{"formula": "(100) FePdNi₂ surface", "sg": "I4/mmm", "case": "t_film = 3.6 Å", "xc": "GGA-PBEsol", "avg. NN distance r_NN [Å]": 2.429, "vertical distance between the film's topmost and bottommost nuclei [Å]": 2.246, "shortest interatomic distance d_min [Å]": 2.400}
{"formula": "ZrSnSe₄", "sg": "P2/m", "case": "two-dimensional (2D) nanosheet, N = 3 layers", "xc": "DFT-LDA", "N(E) within ~0.2 eV of E_F [states/eV per atom]": 0.271}
{"formula": "β-AgMgSb", "xc": "WC", "N(E) within ~0.4 eV of E_F [states/eV per atom]": 0.311}
{"formula": "NbMoN₂", "sg": "Pmm2", "case": "Nb_Mo⁰, 32-atom supercell", "xc": "GGA-PBEsol", "N(E) within ~0.4 eV of E_F [states/eV per atom]": 0.363}
{"formula": "GaAl3AsSb3", "sg": "R3m", "case": "(11-20) surface, 8.6 Å film", "xc": "DFT-LDA", "EA [eV]": 4.12}
{"formula": "InBNSb", "sg": "R3m", "xc": "GGA-PBE", "N(E) within ~0.2 eV of E_F [states/eV per atom]": 0.126}
{"formula": "TlIn₂P₃", "sg": "P3m1", "xc": "GGA-PBEsol", "a-axis lattice constant [Å]": 4.188, "c lattice constant [Å]": 10.26, "crystal density [g/cm^3]": 5.617, "avg. NN distance r_NN [Å]": 2.554, "shortest interatomic distance d_min [Å]": 2.543}
{"formula": "TaGeSi", "sg": "P3212", "case": "(0001) surface, 13.3 Å film", "xc": "PET-OMat-S (machine-learned potential)", "E_surf [J/m²]": 1.67}